Calculated properties

Formula; Space group; Case; Functional; Remark; Result
YIn7; Fm-3m, cubic; Cd_In (next to 10 In and 2 Y), sublattice concentration 1/28; DFT-r2SCAN; -; "a-axis lattice constant 9.352 angstrom; average nearest-neighbor distance at the 12-coordinate dopant site 3.288 angstrom; change in average atomic volume -0.479 %"
La4PdNi; P4/mcc; (101) surface, 9.5 Å film; DFT-HSE06; -; calculated band gap 0.00 eV
ZrCoNiSn; F-43m, cubic; (110) face, film thickness 8.8 Å; MACE-MPA-0 (machine-learned potential); -; γ_surf 1.36 J m⁻²
delafossite CuAlO2; R-3m; Re substituting for Cu, 1 in 16; r2SCAN+rVV10; -; "total spin moment per cell 4 Bohr magnetons; max. atomic spin moment m_s 1.975 Bohr magnetons"
Sc2AgGa2; P4/mbm, tetragonal; (100) face, film thickness 6.7 Å; DFT (LDA); -; work function Φ 3.76 eV
Mg4Zn3; P6/mmm, hexagonal; In_Mg (14-fold site), sublattice concentration 1/24; vdW-DF-C09; -; average DOS within approximately ±0.4 eV of the Fermi level 0.313 states/eV per atom
Sn2Pt2SSe7; P1, triclinic; neutral Se_Pt (next to 6 Se), calculated in a cell of 36 atoms; r2SCAN+rVV10; -; "calculated largest E_g near the Fermi energy 0.753 eV; calculated HOMO-LUMO gap 0.753 eV"
TiNi3Si4; Pm, monoclinic; neutral Ni_Ti, calculated in a cell of 32 atoms; vdW-DF2; -; average DOS within approximately ±0.4 eV of the Fermi level 0.511 states/eV per atom
Zr8CO3; C2/m, monoclinic; neutral V_Zr (site 3 of 3), 36-atom simulation cell, with respect to the elemental phases; MS-PBEl; doubtful: it includes the strain energy of another functional's geometry; formation enthalpy 3.57 eV
Au8InSn2; C2/m, monoclinic; (001) face, film thickness 6.4 Å; DFT-r2SCAN; -; work function Φ 4.49 eV
MnPt3O8; R-3m, rhombohedral; -; DFT (LDA); "not the ground state; without LO-TO splitting"; highest-frequency Γ mode without LO–TO splitting 618 cm^-1
TaNbPd; P4/nmm, tetragonal; neutral Nb_Ta, 24-atom simulation cell, with respect to the elemental phases; DFT-r2SCAN; -; formation enthalpy 0.09 eV
Pd2CuSn; P4/mmm; Ga substituting for Sn, 1 in 8; r2SCAN+SOC; doubtful: it includes the strain energy of another functional's geometry; substitution energy E_sub -0.36 eV
V9Te8; P1, triclinic; Nb_V (site 1 of 9), sublattice concentration 1/18; DFT-r2SCAN; -; average DOS within approximately ±0.4 eV of the Fermi level 0.603 states/eV per atom
scandium monoantimonide (ScSb); P6_3/mmc, hexagonal; (11-20) face, film thickness 8.2 Å; mBEEF; doubtful: the gap is so narrow that the bands may be crossed or inverted; calculated band gap 0.11 eV
Na2YScSe4; P2/m, monoclinic; neutral V_Sc, calculated in a cell of 32 atoms; DD-RSH-CAM; doubtful; total spin moment per cell 3 Bohr magnetons